compound; space group; case; theory; remark; result
a-HfO₂ with an OH site density of 6.7 sites/nm²; -; "reaction O-H* + Ru(EtCp)2 → O-Ru(EtCp)* + EtCpH (Ru(EtCp)2 = bis(ethylcyclopentadienyl)ruthenium) at a full inhibitor layer of acetylacetone (enol) (bound by Hacac + OH* → C5H7O2* + H2O; 3.3 per nm²), less one molecule per cell,, cell footprint 1.19 nm²"; r²SCAN+rVV10; "not checked against measurements; a higher saddle may lie on the way; from a constrained structure, not a true saddle; one patch of a glass that a learned potential made"; "apparent activation energy relative to the separated reactants 2.27 eV; ΔE‡ shift of the TS level by the inhibitor (inhibited − uninhibited, best site on each) 1.60 eV"
aluminum (Al); Fm3̄m, #225; randomly distributed O interstitials, defect-to-lattice-site ratio 5.8:100; PBEsol; -; "smallest nearest-neighbour separation between oxygen atoms 2.72 angstrom; smallest separation between any oxygen atom and its nearest aluminum neighbour 1.86 angstrom; smallest nearest-neighbour separation between aluminum atoms 2.67 angstrom"
zinc selenide (ZnSe); F4̄3m, #216; γ-line for a rigid shift of 1/2[11̄0] on the (111) plane, shuffle set, 3% tensile strain normal to the slip plane, including work against the constant normal stress; PBEsol on r²SCAN geometries; not checked against measurements; unstable stacking energy, atoms relaxed laterally as well as along the fault normal 741 mJ/m²
amorphous In-Ga-Zn-O (In:Ga:Zn = 4:1:1); -; "Zn atom (bonded to 4 O and 1 H; to 4 O without the defect; 2.24 Å from the defect) at interstitial H (charge -1; as H on metal; nearest metals In at 1.8 Å, In at 2.1 Å, Zn at 2.2 Å, Zn at 2.8 Å and Ga at 3.0 Å)"; r²SCAN; "such values missed their lab check; a learned potential made the glass; the structure isn't a minimum in HSE06; usually not the lowest form at this charge; the sign means little, as η is near 1"; "⁶⁷Zn quadrupole coupling constant (C_Q) -25.7 MHz; η_Q 0.96"